1. adsorbed COOH on Al-terminated NiAl(100): rev-vdW-DF2 nearest surface Al distance from adsorbate O 1.90 angstrom, nearest surface Al distance from adsorbate C 2.04 angstrom, longest O–C bond in the adsorbed species 1.33 angstrom, intramolecular O–H bond length of the adsorbed species 0.99 angstrom